the gas-phase dissociative electron attachment e⁻ + iPrNH2 → (CH3)2CNH2⁻ + H, parent molecule: isopropylamine by ωB97M-V//ωB97X-D3(BJ) (remark: not checked against measurements) → 0 K thermochemical limit for the reaction 4.12 eV
inward diffusion of C at the Al/Co-terminated CoAl(110) surface, 1.5 C atoms/nm², from its most stable site on the surface to that up to 2.15 Å deep by RPBE on rescaled rev-vdW-DF2 geometries (remark: not checked against measurements) → energy barrier for the entire pathway, neglecting zero-point vibrational energy 1.32 eV